Calculated properties

w-AlN, C dopant on a N site complexed with a N vacancy, charge +1, spin 1/2, about Cs symmetry, nucleus: Al with 4 N at 1.89 Å, 3.13 Å from the atom with the most spin
functional: HSE06
remark: the isotropic part lacks core polarization
smallest-magnitude principal value of the ²⁷Al hyperfine tensor: 8.13 MHz
intermediate-magnitude principal component of A(²⁷Al): 8.14 MHz
aluminum-27 A-tensor principal value with the largest magnitude: 9.21 MHz

Br atom elimination from CFBrI upon gas-phase electron capture to leave the CFI⁻ anion
functional: B2GP-PLYP-D3(BJ)//ωB97X-D3(BJ)
remark: not checked against measurements
thermodynamic threshold (T = 0 K): 0.48 eV

N in place of one Ti atom 1.0 Å below the Si-terminated C54-TiSi2(111) surface, axes a < b < c, N relaxes off the site
functional: RPBE on rescaled rev-vdW-DF2 geometries
remark: the same calculation in rev-vdW-DF2 missed its lab check on pure metals; the clean surface is partly reconstructed
N-on-Ti defect formation energy E_f (chemical potentials: gas-phase NH₃ − 3/2 H₂ for N, elemental solid for Ti): 2.53 eV
energy change on moving the impurity to this site from an equivalent site 4.7 Å below the surface: -2.11 eV

In at the Cu(111)/B1-TaN(111) CSL interface (Ta termination), one solute per 0.72 nm² of interface, lattice-matched at 13:9 surface cells with a 13.9° twist, mismatch strain of -2.3% and -2.3% taken up by TaN
functional: RPBE
remark: not checked against measurements; an idealized interface, with no sites tried inside the TaN; the partner has distorted
ΔE_seg for the most stable segregation site, bulk Cu substitutional reference (negative = attractive): -0.38 eV

the reaction Ru(cymene)(tmm)* → Ru(cyclo[C(C(CH3)2)CHCHC(CH3)CHCH])(tmm)* + H* on Ru(0001) precovered with 5.0 H per nm², 1.59 nm² cell, cymene: p-cymene, tmm: trimethylenemethane
functional: RPBE//rev-vdW-DF2
remark: the search may have missed a lower arrangement of the layer
transition-state energy relative to that on the clean surface, both referenced to the gas phase: 0.16 eV

the reaction Ti(N(CH3)2)2Cl* + Al(CH3)3Cl* → Ti(N(CH3)2)2(CH3)Cl* + Al(CH3)2Cl* on Al-terminated Al3Ti(110)
functional: r2SCAN+rVV10//rev-vdW-DF2
remark: this method puts whole depositions too far uphill; an adsorbate has partly split
surface reaction energy ΔE, each adsorbate in its own cell: -0.22 eV

F-43m SiGe containing 3.7×10²⁰ cm⁻³ of Al_Si defects (1.56% of Si sites), non-SOC calculation, ordered alloy host at its undoped r2SCAN lattice constants, periodic neutral impurity array
functional: LAK on r2SCAN geometries
remark: the same calculation in HSE06 missed its lab check
theoretical host band gap change from the same number of free holes alone (jellium countercharge, no dopant atoms): 0.007 eV
optical effective mass of the undoped host with the same number of holes in a jellium background: 0.314 m0
unscreened intraband plasma energy ħω_p of the undoped host cell charged with an equal number of holes in jellium: 1.27 eV

amorphous SiO2 with 4.1 OH per nm², etch step (*O)3Si(OH) + HF(g) + MeOH(g) → (*O)3SiF + CH3OH(g) + H2O(g) (HF replacing OH, with MeOH as the proton's relay), at a site where one Si atom starts bonded to O at 1.59, O at 1.61, O at 1.64, O at 1.65 Å, 1.45 nm² cell
functional: transition-state theory on RPBE//r2SCAN+rVV10
remark: r2SCAN+rVV10 missed its lab check on barriers; one patch of a glass that a learned potential made; one site of one small amorphous model; the products lie above the transition state; the surface is metastable, as it has a lower form
log10 of the rate constant (s⁻¹) from the adsorbed state at 25 °C: -11.0
log10 of the rate constant (s⁻¹) from the adsorbed state at 250 °C: -1.2
log10 of the rate constant (s⁻¹) from the adsorbed state at 600 °C: 4.0

GaAl₇N₈ (gallium aluminum nitride) (Cm, #8), interstitial Ru atom, ordered phase of the alloy
functional: r2SCAN with HSE06 band edges
remark: a lower state may be missing; less sure for a partly filled d or f shell; an unsure finite-size correction; a charge may not be stable; the host's gap may be too narrow
transition level ε(2+/+) measured from the VBM: 3.42 eV
transition level ε(2+/+) measured down from the CBM: 1.81 eV

amorphous 3:1:1 indium-gallium-zinc oxide, O atom (neighbours In at 2.04 Å (which has 5 O), In at 2.08 Å (5 O), In at 2.11 Å (5 O); 2.85 Å from the defect) at an O vacancy holding one H (charge -1; as H on metal; the missing O was bonded to 2 In and 1 Zn; nearest metals In at 1.6 Å, In at 2.1 Å, In at 2.2 Å, Zn at 2.6 Å and Zn at 3.1 Å)
functional: HSE06 ΔSCF on r2SCAN geometries
remark: not checked against measurements; a learned potential made the glass; it may ionize in a larger cell; metals trap two of the electrons, and in HSE06 such forms are almost never as stable as charge +1; without the cell's charged background, about 0.2 eV higher per unit of positive charge
O 1s core-level binding energy shift relative to the O average in the defect-free film: -0.22 eV

mono-Cl-terminated Si(100)-(2×1) (one Cl bonded to each dimer atom), etch step (*Si)2SiCl2 → the surface without it + SiCl2(g) (SiCl2 leaving; once the site has reacted with 1 HCl), 1.18 nm² surface cell
functional: r2SCAN+rVV10
remark: includes the strain of a crowded layer
Si-Si distance at the transition state (a bond that the reaction breaks, shorter of two): 2.86 Å
Si-Si distance at the transition state (a bond that the reaction breaks, longer of two): 4.35 Å
lower bound for the TS imaginary mode (magnitude): 36 cm-1

freestanding Hf₀.₅Zr₀.₅O₂ membrane with (1̄11) faces and 3 cation layers, derived from the monoclinic P21/c polymorph, Hf and Zr on alternate atomic planes, top and bottom surfaces each with 4 × (2 F in place of one O) per 44 Å² cell
functional: r2SCAN+rVV10
remark: not checked against measurements; the k-mesh can miss a band edge
EA (bulk band edge, mean of both faces): 5.49 eV

diamond-cubic Ge, interstitial Ar diffusion, path: the lowest for long-range travel, charge 0
functional: r²SCAN
migration barrier: 1.27 eV

free-standing h-BN monolayer with one hexagonal ring removed and its 6 rim atoms each terminated with one H, plus one Li adatom
functional: r2SCAN+rVV10
remark: this method missed its lab check
adsorption energy at the most stable site, relative to the isolated atom (positive = bound): 0.28 eV
penetration transition-state energy vs. free atom: 0.21 eV
energy of the Li atom at its global minimum site, bulk Li as reference: 1.35 eV
energy at the through-sheet saddle point with respect to bulk lithium: 1.83 eV
energy of the most strongly bound site measured from the adatom state on the pristine sheet: -0.13 eV
ΔETS for passing through the sheet (ref. adatom on pristine sheet): 0.36 eV

SnS-structured SnS in the monolayer limit, biaxially strained by +1%, initialized in a polar state and then relaxed
functional: PBEsol with spin-orbit coupling
remark: not checked against measurements
valence band maximum relative to the vacuum above (at 0.80 of the way from Γ to X): -4.544 eV
CBM energy at 0.80 of the distance from Γ to Y, referenced to the top-surface vacuum level: -3.299 eV

the aqueous cleavage of the Si-H bond of SiH(SiH3)2-H (a cluster model of silicon) by OH⁻ with N(CH3)4⁺, 3 further explicit waters, etchant at 1 mol/L, its parts already together, an alternative to the lowest path found, associative path
functional: ωB97M-V/SMD//B3LYP-D4
remark: this method missed its lab check
largest free energy barrier at 25 °C measured from the reactants or any preceding minimum: 74.4 kJ/mol

single interstitial W atom in a-Ti₄₂C₁₇N₄₁, atom relaxed after insertion at the largest voids, unweighted mean over sites
functional: RPBE on r2SCAN geometries
remark: the same calculation in r2SCAN missed its lab check; a learned potential made the glass; the glass settled further at some sites; single hops understate the barrier to diffusion
single-hop diffusion barrier, easiest hop: 1.21 eV
formation energy of the saddle-point configuration of the lowest-barrier hop, with μ_W = E(bulk W): 2.34 eV

Os/Os(0001), single adatom at an A-type step
functional: r2SCAN+rVV10
energy change on moving from the terrace to the foot of the step: -1.628 eV

interstitial O₂ in amorphous Ga-Zn-O (Ga:Zn = 1:2), q = 0, molecular O₂ (S = 1), no metal–O bonds
functional: r²SCAN
remark: a learned potential made the glass
bond distance R_O–O: 1.209 Å
harmonic frequency of the defect's highest localized mode with the host clamped: 1572 cm-1
average net Bader charge on that O: -0.04 e

clean W(110) surface, tetrakis(ethylmethylamido)hafnium adsorbed on a full inhibitor layer of butylphosphonic acid (bound by BuPO3H2 → PC4H10O3* + ½ H2; 5.4 per nm²), A = 1.48 nm², P = 10 Pa
functional: transition-state theory on optB88-vdW//r2SCAN+rVV10
remark: not checked against measurements; with estimated vibrations
log10(equilibrium coverage) of the molecularly adsorbed species at 250 °C, as a fraction of sites and with reactions neglected: -7.9

intermetallic CuAl₂ (I4/mcm, #140), interstitial C diffusion, along [001], the fastest diffusion direction
functional: r2SCAN+rVV10 + harmonic transition-state theory on rescaled r2SCAN geometries and vibrations
remark: not checked against measurements
log10 diffusivity (m²/s, T = 100 °C): -17.0
log10 diffusivity (m²/s, T = 400 °C): -11.8
log10 diffusivity (m²/s, T = 800 °C): -9.5
activation energy for diffusion from the Arrhenius slope at 400 °C: 0.85 eV
log₁₀[D₀/(m² s⁻¹)] at 400 °C: -5.4

amorphous InGaZnO4 (cooled at 270 K/ps), O atom (neighbours Ga at 1.88 Å (which has 4 O), Ga at 1.97 Å (5 O), In at 2.24 Å (5 O), In at 2.55 Å (6 O)), defect-free, quenched sample 3
functional: LAK ΔSCF on r2SCAN geometries
remark: not checked against measurements; a learned potential made the glass
O 1s core-level binding energy shift relative to the O average in the defect-free film: 0.20 eV

cristobalite-like GeSe₂ (I4̄2d, #122), Ga dopant on a Ge site
functional: r2SCAN+rVV10
dNN(Ga–Se) at q = +1: 2.30 Å
Ga off-site displacement, q = +1: 0.80 Å
dNN(Ga–Se) at q = 0: 2.38 Å
Ga off-site displacement, q = 0: 0.16 Å
dNN(Ga–Se) at q = -1: 2.40 Å
Ga off-site displacement, q = -1: 0.01 Å

gaseous SiEt2Cl, name: chlorodiethylsilicon
functional: binary-encounter-Bethe (BEB) theory on Hartree-Fock orbitals with an ωB97M-V threshold
remark: not checked against measurements
total electron-impact ionization cross section at 8 eV: 0.0843 Å²
total electron-impact ionization cross section at 10 eV: 0.436 Å²
total electron-impact ionization cross section at 12 eV: 0.827 Å²
total electron-impact ionization cross section at 15 eV: 2.37 Å²
total electron-impact ionization cross section at 20 eV: 6.33 Å²
total electron-impact ionization cross section at 30 eV: 12.0 Å²